DFT results

We ran SevenNet-l3i5 (machine-learned potential) on AuK₅O₂S (P4/mmm, tetragonal) and found that its volume is 28.5 Å³/atom.